DFT results

aminated monoclinic HfO2(001), with 3.8 bridging NH2 and 3.8 bridging OH per nm², reaction N-H* + ZnEt2 → N-ZnEt* + C2H6 (first ligand exchange), cell area 1.06 nm² by r2SCAN+rVV10 -> d(Zn–N) of the new bond in the product 1.88 angstrom